According to r²SCAN+rVV10, a film of BaCu₂S₂(001) (Pnma) on AlF₃(0001) (R3̄c) has a W_sep of 1.01 J/m2, a shortest nearest-neighbor distance across the interface of 2.24 angstrom and an interface dipole potential of -3.25 eV.
According to r²SCAN+rVV10, R-3 ZnTiO3(0001) on R3m MoS2(0001) has a W_sep of 0.532 J/m2, a shortest nearest-neighbor distance across the interface of 2.58 angstrom and an interface dipole potential of 0.562 eV.
At the r²SCAN+rVV10 level, a film of Si₃N₄(101̄0) (P6₃/m) on LaFeO₃(001) (Pnma), lattice match 2 shows a W_sep of 2.62 J/m2, a shortest nearest-neighbor distance across the interface of 1.65 angstrom and an interface dipole potential of 1.50 eV.
According to r²SCAN+rVV10, Fm-3m Al(110) on Pbcn Mo2C(010), fit 2 has a W_sep of 3.97 J/m2, a shortest nearest-neighbor distance across the interface of 2.01 angstrom and an interfacial contact potential of -0.276 eV.
According to r²SCAN+rVV10, Pm-3m LaPd3(100) on P212121 Rb2S5(001) (remark: this method failed a lab check: work of separation) has a W_sep of 2.56 J/m2.
At the r²SCAN+rVV10 level, R-3m BaTiF6(11-20) on P63/mmc SrIn2P2(0001) shows a W_sep of 0.402 J/m2, a shortest nearest-neighbor distance across the interface of 2.20 angstrom and an interface dipole potential of 0.522 eV.
According to r²SCAN+rVV10, a film of Ru₇B₃(101̄0) (P6₃mc) on ScS(100) (Fm3̄m) has a W_sep of 3.01 J/m2, a shortest nearest-neighbor distance across the interface of 2.39 angstrom and an interfacial contact potential of 1.88 eV.
According to r²SCAN+rVV10, a film of BaNb₄O₆(001) (P4/mmm) on TaN(100) (Fm3̄m) has a W_sep of 3.01 J/m2, a shortest nearest-neighbor distance across the interface of 2.14 angstrom and an interfacial contact potential of 0.517 eV.
According to r²SCAN+rVV10, a film of Sc₂Se₃(001) (Fddd) on NaI(100) (Fm3̄m), lattice match 2 has a W_sep of 0.341 J/m2, a shortest nearest-neighbor distance across the interface of 2.86 angstrom and an interface dipole potential of 0.992 eV.
According to r²SCAN+rVV10, a film of Ag(100) (Fm3̄m) on Cu₃TaS₄(100) (P4̄3m), lattice match 4 (remark: this method failed a lab check: work of separation) has a W_sep of 0.972 J/m2.
At the r²SCAN+rVV10 level, F-43m AlP(110) on Fdd2 Au2O3(010) shows a W_sep of 3.85 J/m2, a shortest nearest-neighbor distance across the interface of 1.81 angstrom and an interface dipole potential of -0.205 eV.
At the r²SCAN+rVV10 level, Pm-3m YPd3(110) on Pnma IrSi(010) shows a W_sep of 3.62 J/m2, a shortest nearest-neighbor distance across the interface of 2.33 angstrom and an interfacial contact potential of -0.499 eV.